DFT results

C<sub>4</sub>H<sub>9</sub>NO<sub>2</sub>Se (space group P-1, No. 2), -1% strain applied along the [010] axis / rVV10 / volume per atom 9.0 Å³/atom
Ni<sub>8</sub>N (space group Fm-3m, No. 225) / PBEsol+SOC / magnetization M 0.25 μB per atom
LaIr2AsSi (space group I4mm) / r²SCAN / density of electronic states g(E) within roughly 0.2 eV on either side of the Fermi level 0.350 states/eV per atom
Ba2Mo2CO5 (space group P4/mmm) / r²SCAN / computed energy band gap 0.00 eV